Calculated properties

| Formula | Space group | experiment | Method | Result |
|---|---|---|---|---|
| BaAg2GeS4 | I-42m | density = 4.93 g/cm³ (tetragonal, calculated from X-ray cell) | r²SCAN+rVV10 | mass per unit volume 4.95 g/cm3; decomposition energy ΔE_d (compound minus competing phases) -31 meV atom⁻¹; E_coh 4.04 eV/atom |
| BaSiN2 | Cmce | - | r²SCAN+rVV10 | mass per unit volume 5.33 g/cm3; decomposition energy ΔE_d (compound minus competing phases) -134 meV atom⁻¹; E_coh 5.61 eV/atom |
| Hf2ON | P-3m1 | - | optB86b-vdW | mass per unit volume 13.75 g/cm3; decomposition energy ΔE_d (compound minus competing phases) 189 meV atom⁻¹; DOS at E_F 0.35 per eV per atom |
| KOsO3 | Pm-3m | - | r²SCAN | mass per unit volume 7.81 g/cm3; decomposition energy ΔE_d (compound minus competing phases) 43 meV atom⁻¹; E_coh 4.93 eV/atom |
| cubic silver tungstate | - | Ag2WO4 (high-temperature, Pnn2): density = 7.88 g/cm³ | r²SCAN | mass per unit volume 7.55 g/cm3; decomposition energy ΔE_d (compound minus competing phases) 16 meV atom⁻¹; E_coh 4.98 eV/atom |
| wolframite InTaO4 | P2/c | - | r²SCAN+rVV10 | mass per unit volume 8.31 g/cm3; decomposition energy ΔE_d (compound minus competing phases) -62 meV atom⁻¹; E_coh 6.41 eV/atom |
| SrSCl | Immm | - | r²SCAN+rVV10 | mass per unit volume 3.17 g/cm3; decomposition energy ΔE_d (compound minus competing phases) 18 meV atom⁻¹; E_coh 4.39 eV/atom |
| Cr4SiSe8 | F-43m | - | r²SCAN | mass per unit volume 5.10 g/cm3; decomposition energy ΔE_d (compound minus competing phases) 40 meV atom⁻¹; E_coh 3.71 eV/atom |